DFT results

When CoFeB (space group Pbcm) (-0.75% uniaxial strain parallel to [001]) is calculated with PBE, the longest B bond length in the first coordination shell is 2.181 angstrom and the ⟨ε⊥⟩ is 0.226 %. We ran LDA on Ga3Sc2YN6 (space group C2) and found that its direction-averaged hole mass mh (harmonic mean) is 0.435 m_e.